Simulation summary

formula	space group	system	method	remark	result
SnSSe	-	substitutional As on the S site (As_S) in a sheet, 1 of 12 replaced	r²SCAN	-	E_vac − E_CBM 6.0 eV
Nb5V	C2/m	substitutional Hf on the Nb site (Hf_Nb) (site 3 of 3), 1 of 20 replaced	MS-PBEl	doubtful: it includes the strain energy of another functional's geometry	substitutional energy 0.3 eV